Computed values

formula & symmetry & system & method & result & measured \\
\hline
hcp Ni & P63/mmc & (0001) surface & DFT-r2SCAN & vacuum work function 4.93 eV & Ni (Fm-3m): work function = 5.04 eV \\
antifluorite dimagnesium stannide & Fm-3m, cubic & - & r2SCAN with the gap of HSE06, with independent particles & imaginary part of the film's refractive index at 365 nm 4.41; optical constant n of the film at a wavelength of 365 nm 2.52 & - \\